DFT results

Ti4MoSb (Cmmm) by DFT-r2SCAN -> total magnetic moment per atom 0.0 μB/atom
Hf3Ta4Pd (P4/mmm) by DFT-r2SCAN -> total magnetic moment per atom 0.0 μB/atom